Calculated properties

formula, system, theory, average Born effective charge of Te [e], average Born effective charge of Hf [e], average Born effective charge of Zr [e], average Born effective charge of O [e]
Hf₀.₅Zr₀.₅O₂ (Pca2₁) doped with Te at 6.25% of the cation sublattice, "fully relaxed Hf₁₅Zr₁₅Te₂O₆₄ supercell, one special quasi-random structure", r2SCAN+rVV10, 5.49, 5.28, 5.35, -2.66